DFT-r2SCAN gives Pd3Pb [Pm-3m] (r2SCAN structure) a ballistic conductance per area (across the (001) plane) of 0.114 ×10¹⁵ S/m², a ballistic conductance per area (across the (110) plane) of 0.122 ×10¹⁵ S/m² and a ballistic conductance per area (across the (111) plane) of 0.122 ×10¹⁵ S/m².